Calculated properties

In2S (P-3m1) by r²SCAN+rVV10 → D_calc 5.85 g/cm3, formation energy with respect to competing phases 84 meV per atom, atomization energy per atom 3.18 eV/atom, N(EF) 0.29 per eV per atom [experiment: In2S (phase not stated): density 5.87 g/cm³]
TaV2C (P4/nmm) by PBEsol → D_calc 9.97 g/cm3, formation energy with respect to competing phases 75 meV per atom, N(EF) 0.75 per eV per atom